First-principles data

compound & case & theory & shortest molybdenum-molybdenum bond from adsorbate to surface [Å] & shortest C–Mo bond length between adsorbate and surface [Å] & shortest O–Mo bond length between adsorbate and surface [Å] & max. C-C bond length (adsorbate) [Å] & longest C–O bond in the adsorbed species [Å] & longest Mo–O bond in the adsorbed species [Å] \\
\hline
O-precovered Mo(110) slab (6.8 O atoms/nm²) with adsorbed Mo(acac)3 & 1.75 nm² cell, acac: acetylacetonate & rev-vdW-DF2 & 2.60 & 2.32 & 2.08 & 1.52 & 1.42 & 2.26 \\